Q: What does GFN1-xTB (tight binding) give for In4P3Sb (I-42m, #121)?
A: The shear modulus (VRH average) is 18.36 GPa, the polycrystalline Young's modulus (Hill) is 50.20 GPa, the elastic stiffness constant C11 is 80.52 GPa, the elastic stiffness constant C12 is 54.56 GPa, the elastic stiffness constant C13 is 54.61 GPa and the elastic stiffness constant C33 is 78.57 GPa.